PBEsol run on amorphous SiO2 surface carrying 4.1 × 10¹⁴ OH/cm², band of the C-C stretch of CH bonded to two C and Hf (the lower in wavenumber of 2 such; one mode per cell) at the reacting site before the step O-H* + O-Hf(C5H5)(NMe2)2* → (O)2Hf(C5H5)(NMe2)* + HNMe2 (earlier: HfCp(NMe2)3 binds at O-H and loses NMe2 as HNMe2), lateral cell size 1.5 nm² (remark: not checked against measurements; one small patch, and a learned potential made the glass) finished: infrared intensity (per cell, field normal to the surface) = 0.4 km/mol